ωB97M-V//r2SCAN+rVV10 predicts that the etch reaction LaF3(s) + 3 HI(g) → LaI3(g) + 3 HF(g) of LaF$_3$ bulk (P-3c1) (remark: only r2SCAN+rVV10 has a lab check's verdict) has a ΔE$_{overall}$ per atom removed of 4.99 eV. optB88-vdW//rev-vdW-DF2 gives SiCl$_3$_ads on molybdenum (110) (remark: the same calculation in rev-vdW-DF2 missed its lab check; some starts fell apart, so it may be short-lived) a formation energy E$_f$ with respect to gaseous HCl, SiH$_4$ and H$_2$ of -4.52 eV.